Calculations on Ga1 In2 N3 (space group P-3m1) (with the lattice vectors of Sc2GaN3) with HSE06 yield a computed lowest direct bandgap of 2.690 eV.